Simulation summary

r2SCAN+rVV10 gives Sr3SbN [P63/mmc] an energy separation between the two highest valence bands of 0.40 eV.